Simulation summary

Crystal; Symmetry; System; Theory; Remark; Result
bare (110)-oriented tantalum surface; -; "C atom (in C8H10O2Ru; bonded to 2 H, C and Ru; one of 2 alike) of the adsorbed product of the step Ru(dmbd)(CO)3 → Ru(dmbd)(CO)2* + CO* (dmbd = 2,3-dimethylbutadiene), at a coverage of 0.81/nm²"; r2SCAN on r2SCAN+rVV10 geometries; the product may have lower forms; "Bader charge of C (ground state) -0.14 e; Bader charge of C (with the core hole, counting its charge) -1.23 e; adsorbate's gain of Bader electrons with the core hole (which overstates the charge transfer) 0.77; range of the initial-state C 1s shifts over the like atoms (highest less lowest) 0.19 eV"
gaseous AlH3⁺; -; doublet, cation of: aluminium trihydride; ωB97X-D3(BJ); -; zero-point energy 0.415 eV
Mo2CoB2; Immm; r2SCAN-optimized geometry with lattice parameters a < b < c; HSE06 + Boltzmann transport with a constant mean free path; the same calculation in r2SCAN missed its lab check; "apparent carrier density from the size of the mean Hall coefficient at 295 K 4.19 ×10²² cm⁻³; Hall mobility at 295 K per nm of mean free path 1.44 cm²/(V s)"
S_Sc substitutional defect at the Al3Sc(111)/Ti(0001) coincidence-lattice interface; -; areal solute density 1/0.87 nm⁻², commensurate 1:4 surface cells, θ = 0°, ε(Ti) = -1.6%, -1.6%; RPBE; "the same calculation in r2SCAN missed its lab check; an idealized interface, with no sites tried inside the Ti; the conductor would break within itself first"; Rice-Wang change in the work of separation per solute atom (negative if embrittling) (solute on the Al3Sc fracture surface) 0.47 eV
HfF4 adsorbate on the clean (0001) surface of ruthenium; -; molecular adsorbate, areal density 0.99 nm⁻²; r2SCAN+rVV10; this method missed its lab check; adsorption energy (negative if bound) -1.47 eV
a-SiO2 with a surface OH coverage of 4.1 per nm²; -; "reaction [C4H7O2]* + Mo(CO)6 → [C4H7O2]Mo(CO)5* + CO at a full inhibitor layer of butanoic acid (bound by nPrCOOH + OH* → C4H7O2* + H2O; 3.4 per nm²), less one molecule per cell,, slab cell with a surface area of 1.45 nm²"; HSE06-D3(BJ)//r2SCAN+rVV10; "not checked against measurements; a higher saddle may lie on the way; an unconfirmed saddle; one patch of a glass that a learned potential made; the slab has a lower form"; "transition-state energy (relative to the separated reactants) 0.56 eV; activation barrier (from the adsorbed state) 1.32 eV"
amorphous indium gallium oxide with an atomic In:Ga ratio of 3:1; -; "O atom (bonded to 2 In and 1 Ga; 3.46 Å from the defect) at interstitial H (charge -1; as a hydroxyl; nearest metals In at 2.6 Å, Ga at 2.6 Å, In at 2.8 Å, In at 2.8 Å and In at 3.1 Å)"; HSE06 on r2SCAN geometries; "such values missed their lab check; a learned potential made the glass; it may ionize in a larger cell; metals trap two of the electrons, and in HSE06 such forms are almost never as stable as charge +1; includes a lasting rearrangement of the glass"; quadrupole coupling C_Q of ¹⁷O 2.85 MHz
surface reaction CCCCC_ads → CCCC_ads + C_ads at the Al/Ir-terminated (110) surface of IrAl; -; -; optB88-vdW//rev-vdW-DF2; the same calculation in rev-vdW-DF2 missed its lab check; activation barrier from the adsorbed reactant 2.01 eV
the gas-phase dissociative ionization e⁻ + Zr(NH2)2(NMe2) → Zr(NH2)(NMe2)⁺ + NH2 + 2 e⁻; -; -; B2GP-PLYP-D3(BJ)//ωB97X-D3(BJ); not checked against measurements; thermochemical threshold energy at 0 K 10.12 eV
gas-phase reaction GeH3(OEt) → GeH2 + EtOH; -; -; CCSD(T)//PBE0-D3(BJ); not checked against measurements; reaction enthalpy at 298 K 171.5 kJ/mol
zinc-blende aluminium arsenide; F-43m; H_{As} defect, q = +2, with off-site relaxation of the hydrogen atom; PBEsol; -; "on-site force constant of H (softest direction) 1.4 eV/Å²; on-site force constant of H (intermediate direction) 1.8 eV/Å²; on-site force constant of H (stiffest direction) 2.8 eV/Å²"
amorphous Al3O3N; -; reaction Al-O + H2O → Al-OH + H-O of one molecule with one Al-O bond, at one 1.77 Å bond picked for a low product, with the attacked Al bonded to 3 O and 1 N, and the leaving O to 3 Al at angles of 92° and 134° to the bond; r2SCAN+rVV10; "a learned potential made the glass; other bonds change too; the molecule splits at another bond first"; zero-point correction to the reaction energy (from the free gas and the empty glass) 0.15 eV
gas-phase dissociative ionization e⁻ + Zr(CH2Ph)Cl3 → ZrCl3⁺ + CH2Ph + 2 e⁻; -; -; r2SCAN-D4//ωB97X-D3(BJ); not checked against measurements; thermochemical threshold energy at 0 K 10.31 eV
free pair of neutral bromine and platinum atoms; -; lowest-energy electronic solution found, head-on encounter, energy as ECM; scalar-relativistic PBE0; "not checked against measurements; lacks spin-orbit coupling, which matters here"; "distance of closest approach (at 1 eV) 1.802 Å; distance of closest approach (at 3 eV) 1.735 Å; distance of closest approach (at 10 eV) 1.597 Å; distance of closest approach (at 30 eV) 1.408 Å; distance of closest approach (at 100 eV) 1.164 Å"
bare Ru(0001) versus methylated amorphous SiO2 (SiOCH model) with 2.8 Si-CH3 per nm² and 1.4 OH per nm²; -; "initial uptake of bis(ethylcyclopentadienyl)ruthenium after the inhibitor pentanenitrile (100 Pa; a full layer wherever it stays), P_prec = 10 Pa"; transition-state theory on r2SCAN+rVV10 (no better than guessing on published processes); "this method missed its lab check on sticking probabilities; first steps on ideal surfaces, not a film's selectivity; one patch of a glass that a learned potential made; the slab may have a lower form; this approach missed its lab check on selectivity; uptake on Ru(0001) is rough; uptake on SiOCH may be too high"; "log10 of the uptake rate on Ru(0001) over that on SiOCH (250 °C) 15.3; log10 of the uptake rate on Ru(0001) over that on SiOCH (350 °C) 12.0"
amorphous Ga2O3; -; "H atom (neighbours Ga at 1.72 Å (which has 4 O), Ga at 1.78 Å (4 O); nearest O at 2.48 and 2.53 Å) at an O vacancy holding one H (charge -1; as H on metal; the missing O was bonded to 3 Ga; nearest metals Ga at 1.8 Å, Ga at 1.9 Å, Ga at 2.4 Å, Ga at 3.3 Å and Ga at 3.6 Å)"; r2SCAN; "such values missed their lab check, which had only other elements; a learned potential made the glass; metals trap two of the electrons, and in HSE06 such forms are almost never as stable as charge +1"; "quadrupole coupling C_Q of ²H 0.079 MHz; field-gradient asymmetry η 0.04"
a-InGaZnO4 cooled at a rate of 3 × 10¹² K/s; -; "O atom (bonded to 1 In, 1 Ga and 2 Zn; 3.30 Å from the defect) at an O vacancy holding two H (charge +2; as one H on metal and a hydroxyl; the missing O was bonded to 2 In and 1 Ga; nearest metals Ga at 1.9 Å, In at 2.0 Å, In at 2.3 Å, Ga at 3.3 Å and Zn at 3.6 Å)"; HSE06 on r2SCAN geometries; "such values missed their lab check; a learned potential made the glass"; quadrupole coupling C_Q of ¹⁷O -2.52 MHz
platinum dialuminide (PtAl2); Fm-3m; fluorite structure, uniaxial tension along [100], all other stress components relaxed; r2SCAN; past the first instability in r2SCAN; "strain energy (at 55% tensile strain) 1083.6 meV/atom; strain energy (at 57.5% tensile strain) 1163.2 meV/atom; strain energy (at 60% tensile strain) 1241.7 meV/atom; strain energy (at 62.5% tensile strain) 1318.5 meV/atom"
free pair of neutral beryllium and carbon atoms; -; lowest state found, a positive value means C is the positive end of the dipole; scalar-relativistic r2SCAN; -; "dipole moment (0.6 Å apart) -2.46 D; dipole moment (0.7 Å apart) -2.64 D; dipole moment (0.8 Å apart) -2.58 D; dipole moment (0.9 Å apart) -2.51 D; dipole moment (1 Å apart) -2.58 D; dipole moment (1.1 Å apart) -4.03 D"
P21/c Hf0.5Zr0.5O2 with 6.25% of the cations replaced by La, charge-balanced by O vacancies at 1.56% site concentration; -; +1% biaxial strain relative to the polar phase's (001) plane, lowest-energy orientation for this phase, one Hf15Zr15La2O63 SQS cell; HSE06 on r2SCAN+rVV10 geometries; not checked against measurements; energy relative to the polar Pca21 film -30.6 meV per formula unit
gas-phase reaction Ir(MeCp)(CO)2 + NH3 → Ir(NH2)(CO)2 + MeCpH; -; -; transition-state theory on ωB97M(2)//PBE0-D3(BJ); "not checked against measurements; the saddle lies below the separated products; the barrier from the reactants' complex may be much higher"; "log10 of the rate per molecule in s⁻¹ under 100 Pa of the co-reactant (200 °C) -12.3; log10 of the rate per molecule in s⁻¹ under 100 Pa of the co-reactant (300 °C) -9.9; log10 of the rate per molecule in s⁻¹ under 100 Pa of the co-reactant (400 °C) -8.1"
a 5-atom Al cluster on bare Si(100), with buckled dimers (p(2×2)); -; unreacted with the surface; PBEsol; "the same calculation in r2SCAN+rVV10 missed its lab check; the flat form isn't level"; energy of the heaped or upright form less the flat-lying form 1.72 eV
gas-phase reaction Ta(SiMe3)Cl4 → TaCl4 + SiMe3; -; -; PBE0-D3(BJ); not checked against measurements; "bond dissociation enthalpy at 298 K 194.4 kJ/mol; reaction entropy at 298 K and 1 bar 181 J/(mol K)"
SiH3Br adsorbed on Si-terminated C54-TiSi2(111) precovered with 17.6 Si per nm²; -; 1.36 nm² cell; rev-vdW-DF2; "this method missed its lab check on clean surfaces; the surface itself rearranges; the layer rearranges into a lower form than its reference; the layer has a lower arrangement that the search missed; the search may have missed a lower arrangement of the layer"; adsorption energy (negative if bound) -0.44 eV
bare (111)-oriented iridium surface; -; ordered monolayer of the thiol C12H26S (R-SH → RS* + ½ H2, R = dodecyl), packing density 5.24 molecules/nm², 1 per supercell; rev-vdW-DF2; "not checked against measurements; a thicker slab probably binds a little more strongly"; "reaction energy per molecule (from the uncoated surface and the gas, negative if favourable) -2.51 eV; reaction energy per area (from the uncoated surface and the gas, negative if favourable) -13.2 eV/nm²"
aluminium antimonide (AlSb); F-43m; intrinsic stacking fault (ISF) on (111), normal strain of +3% across the plane (positive = tensile), σ⊥ held at the resulting value and its work included; PBEsol on r2SCAN geometries; not checked against measurements; fault energy 15.6 mJ/m²
MoS2(bottom)/MoS2(middle)/WS2(top) trilayer in AbA CaC AcA registry; -; atomic planes listed from the bottom, A/B/C for anions, layers strained to share one in-plane unit cell; optB86b-vdW; not checked against measurements; "spacing between the facing atomic planes of layers 1 and 2 (from the bottom) 3.037 Å; spacing between the facing atomic planes of layers 2 and 3 (from the bottom) 3.068 Å"
the aqueous cleavage of the Si-N bond of SiH2(NH2)-NHSiH3 (a cluster model of hydrogen-rich nitride or polysilazane) by H3PO4; -; 3 further explicit waters, etchant at 1 mol/L, an alternative to the lowest path found, associative path; ωB97M-V/C-PCM//B3LYP-D4; "this method missed its lab check; ωB97M-V's Si-N barriers are far below those from measured etch rates"; Gibbs energy barrier at 25 °C (largest rise from the reactants or any minimum reached first) 45.1 kJ/mol
bilayer of a-HfO2 on top of a-Al2O3; -; "O vacancy (charge 0; 0.3 Å into the amorphous Al2O3 from the interface; nearest its centre are Al at 1.6 Å, Hf at 1.8 Å and Hf at 2.1 Å) in a stack"; PBEsol on HSE06 geometries; "atoms' shifts narrowly missed their lab check; one small model of the interface"; "initial-state O 1s binding-energy shift caused by the defect (mean over 2 atoms 2.7 Å from the defect's centre) 0.04 eV; initial-state O 1s binding-energy shift caused by the defect (one atom 2.9 Å from the defect's centre, the lower in value of 2 sorts there) -0.10 eV; initial-state O 1s binding-energy shift caused by the defect (one atom 2.9 Å from the defect's centre, the higher in value of 2 sorts there) 0.11 eV; initial-state O 1s binding-energy shift caused by the defect (mean over 2 atoms 3.2 Å from the defect's centre) -0.08 eV; initial-state Al 2p binding-energy shift caused by the defect (one atom 3.4 Å from the defect's centre) 0.13 eV; initial-state O 1s binding-energy shift caused by the defect (one atom 3.4 Å from the defect's centre) -0.12 eV"
reaction ScCp2Cl* + H* → ScCp2* + HCl* on Al/Sc-terminated Al3Sc(111); -; -; harmonic transition-state theory on RPBE//rev-vdW-DF2; "probably too high; no saddle, and the path may rise further"; "log10 of the forward rate constant in s⁻¹ (200 °C, per site at unit coverages) -8.4; log10 of the forward rate constant in s⁻¹ (300 °C, per site at unit coverages) -4.4; log10 of the forward rate constant in s⁻¹ (400 °C, per site at unit coverages) -1.6; log10 of the backward rate constant in s⁻¹ (300 °C, per site at unit coverages) 11.9"
polar orthorhombic (Pca21) ZrO2 with Mg on 3.12% of the cation sites and compensating vacancies on 1.56% of the O sites; -; one Zr31MgO63 quasi-random supercell as a single-domain (001) film, equibiaxial strain of -3%, Voigt axes set with 1 on the long axis and 3 on the polarization vector counted from the fluorite structure; r2SCAN+rVV10; "not checked against measurements; functionals disagree widely"; piezoelectric constant e33 -0.28 C/m²
titanium trialuminide (Al3Ti); I4/mmm; isolated [001] nanowire with a diameter of 0.61 nm, made, D022 structure, 16 atoms per repeat, as Al12Ti4, 300 K, current along the wire; RPBE on rescaled r2SCAN geometries; "not checked against measurements; partly reconstructed from the ideal cut"; "ballistic conductance 1.19 G₀; ballistic conductance per cross-sectional area 0.306 ×10¹⁵ S/m²; ratio to the bulk's ballistic conductance per area 0.626; ratio to the bulk's conductivity (at the same constant relaxation time) 0.421; share of the ballistic conductance in the majority spin channel 45 %"